DFT results

crystal  case  functional  lowest Hirshfeld spin population among the carbonyl ligands  maximum Hirshfeld spin population on a single CO ligand
gaseous Ru(vtms)(CO)4⁺  doublet, cation of: tetracarbonyl(vinyltrimethylsilane)ruthenium  ωB97X-D3(BJ)  0.06  0.08